Calculated properties

Crystal; Space group; Theory; Electron mass parallel to the b-axis [m_e]; me* at 4° from a [m_e]
C5H7NO5S; P21/c; r²SCAN+rVV10; 2.5; 37